First-principles data

formula	space group	case	method	remark	result
zinc-blende BeO	-	Cl at the O position, 1/27 substitution	r2SCAN meta-GGA	doubtful	net spin moment of the cell 0.407 μB; largest spin moment on one atom 0.005 μB
KAuC2	#123	Cd at the Au position, 1/8 substitution	HSE06 hybrid DFT	doubtful	substitution energy 1.78 eV
TiTaMoIr	#216	(110)-oriented surface, 8.9 Å slab	r2SCAN+SOC	-	work function 4.64 eV
In5Ga3NAs7	#146	-	HSE06 hybrid DFT	doubtful: it includes the strain energy of another functional's geometry	energy of mixing from Ga8NAs7 and In8NAs7 in the R3 structure 43.88 meV/atom
In3Ga2N5	#119	Al at the Ga position, 1/10 substitution	r2SCAN meta-GGA	-	lattice constant a 3.375 Å; lattice constant c 24.13 Å; mean distance from the doped site to its 4 nearest neighbours 1.927 Å; change in volume per atom -0.344 %
SnGe5	#11	Ga at the Sn position, 1/8 substitution	MACE-MPA-0 (machine-learned potential)	-	substitution energy -0.14 eV
Nb5In	P4/mmm	neutral In vacancy, 24-atom cell	HSE12	-	density of states within about 0.4 eV of the Fermi level 0.671 states/eV per atom
La5SiTe4	I4/m	(110) surface, 14.2 Å film	DFT-LDA	-	work function 3.25 eV
CaCuIn2	#63	(010)-oriented surface, 16.0 Å slab	DFT (PBEsol)	-	mean distance to the nearest neighbour 2.775 Å; distance between the film's outermost nuclei 14.27 Å; shortest distance between two atoms 2.682 Å
CoPt2Ni3	#156	(11-20)-oriented surface, 6.6 Å slab	r2SCAN meta-GGA	-	work function 4.67 eV
YbRu2Ge2	#139	(100)-oriented surface, 10.5 Å slab	DFT-LDA	doubtful: it includes the strain energy of another functional's geometry	surface energy 2.05 J/m2
WZn6	#225	Cr at the W position, 1/4 substitution	HSE06 hybrid DFT	doubtful	density of states within about 0.4 eV of the Fermi level 0.223 states/eV per atom; net spin moment of the cell 2.289 μB
TiTaWAl	#99	(110)-oriented surface, 9.2 Å slab	DFT-LDA	doubtful: it includes the strain energy of another functional's geometry	surface energy 2.55 J/m2
LaNb2O6	#12	-	DFT (PBEsol)	-	density of states within about 0.2 eV of the Fermi level 0.088 states/eV per atom; shear modulus (Hill average) 60.94 GPa; Young's modulus (Hill average) 158.7 GPa; Poisson's ratio (Hill average) 0.302; longitudinal speed of sound in a polycrystal 6.228 km/s; transverse speed of sound in a polycrystal 3.317 km/s
Zn3S2Te	#156	Se at the Te position, 1/4 substitution	HSE06 hybrid DFT	-	calculated widest gap near the Fermi level 1.549 eV; calculated gap between filled and empty levels 1.549 eV
Ti3Pt2NiSi3	#156	neutral vacancy on the Ni sublattice, pure-element reservoirs, 36-atom supercell	r2SCAN+rVV10	-	formation energy 2.61 eV
LaYAgZn	F-43m	(110) surface, 15.5 Å film	LDA (VWN)	-	density of states within about 0.2 eV of the Fermi level 1.078 states/eV per atom
Pd4Au3	-	thin film exposing the (001) face, film thickness ~10 Å, {110}-oriented with respect to the parent cubic axes, Pt in place of the outermost Pd	r2SCAN meta-GGA	-	work function 5.23 eV
CdHg3S4	P-43m	-	r2SCAN meta-GGA	doubtful	formation energy -0.34 eV/atom
LaAu6	#15	neutral vacancy on the La sublattice, calculated in a cell of 28 atoms	HSE06 hybrid DFT	-	density of states within about 0.4 eV of the Fermi level 0.300 states/eV per atom
BZrN2Cl	#119	(100)-oriented surface, 7.8 Å slab	DFT-LDA	doubtful: it includes the strain energy of another functional's geometry	surface energy 0.86 J/m2
Cd5S2SeTe2	Cm	-	Stillinger-Weber (force field)	-	shear modulus (Hill average) 27.49 GPa; Young's modulus (Hill average) 69.81 GPa; Poisson's ratio (Hill average) 0.270; longitudinal speed of sound in a polycrystal 3.967 km/s; transverse speed of sound in a polycrystal 2.228 km/s; elastic Debye temperature 240.8 K
Mn2Co4ZnIn	#123	-	MACE-MPA-0 (machine-learned potential)	-	energy of mixing from MnCo2Zn and MnCo2In in the Fm-3m structure 14.77 meV/atom
TiSn3S4Se4	Pm	neutral S interstitial, 24-atom cell, from the pure elements	DFT-LDA	doubtful: it includes the strain energy of another functional's geometry	formation energy 0.12 eV
In3Al3PSb5	#156	-	DFT (PBEsol)	-	calculated gap between filled and empty levels 0.000 eV
Sb2S2Te	#160	nanosheet, 2L	PBEsol+D3(BJ)	-	calculated band gap 0.22 eV
Ba2Hg	#139	Au at the Hg position, 1/9 substitution	r2SCAN meta-GGA	-	density of states within about 0.4 eV of the Fermi level 0.907 states/eV per atom
La3BiS2	#164	(11-20)-oriented surface, 8.6 Å slab	r2SCAN meta-GGA	-	density of states within about 0.2 eV of the Fermi level 0.608 states/eV per atom
Sc3RhNi2Si2Ge	#6	-	r2SCAN meta-GGA	-	density 5.849 g/cm³; mean distance to the nearest neighbour 2.541 Å; lattice constant a 6.382 Å; lattice constant b 3.854 Å; lattice constant c 6.383 Å; β of the conventional cell 119.0 °
YCuC	#131	-	vdW-DF	-	density of states within about 0.4 eV of the Fermi level 0.338 states/eV per atom
Y4RuPt3	#123	-	DFT (PBEsol)	-	lowest optical phonon at the zone centre (negative if imaginary) 43.75 cm⁻¹
inverse Heusler Mn2CoSb	-	-	HSE06 hybrid DFT	doubtful	calculated band gap 0.00 eV